DFT results

Within r2SCAN molecular dynamics, one impact of a neutral 50 eV Ar atom on (101) face of α-cristobalite SiO₂ hydroxylated with 4.9 single Si–OH per square nanometre (θ = 0° from the surface normal, impact parameter b = 0.60 Å (H, height 0.1 Å) and 1.31 Å (O, depth 0.3 Å), T_slab = 0 K, depth = 0 at the topmost host atom, negative above) (remark: one trajectory, not a mean) is found to have a distance from the impinging particle to its closest neighbor after 0.8 fs of simulation time of 2.98 Å, a distance from the impinging particle to its closest neighbor after 5 fs of simulation time of 2.34 Å, a distance from the impinging particle to its closest neighbor after 9.2 fs of simulation time of 1.74 Å, a distance from the impinging particle to its closest neighbor after 13.4 fs of simulation time of 1.37 Å, a distance from the impinging particle to its closest neighbor after 18.4 fs of simulation time of 1.76 Å and a distance from the impinging particle to its closest neighbor after 23.6 fs of simulation time of 2.08 Å.
Within r2SCAN molecular dynamics, one impact of a neutral 50 eV Ar atom on F-exchanged β-Si₃N₄(0001) (6.0 NH₂ and 6.0 NH per nm², 4.0 NH₂→F exchanges per nm²) (incident normal to the surface, aimed at a point 0.1 Å from the highest Si atom, on a line 0.54 Å from H 0.8 Å above the top and 0.95 Å from N at the top, slab at 0 K, depths below the host's highest atom, with negative values above it) (remark: one trajectory, not a mean) is found to have a distance from the impinging particle to its closest neighbor after 0.8 fs of simulation time of 2.97 Å, a distance from the impinging particle to its closest neighbor after 5 fs of simulation time of 2.34 Å, a distance from the impinging particle to its closest neighbor after 9.2 fs of simulation time of 1.74 Å, a distance from the impinging particle to its closest neighbor after 13.4 fs of simulation time of 1.35 Å, a distance from the impinging particle to its closest neighbor after 18 fs of simulation time of 1.74 Å and a distance from the impinging particle to its closest neighbor after 23.3 fs of simulation time of 1.88 Å.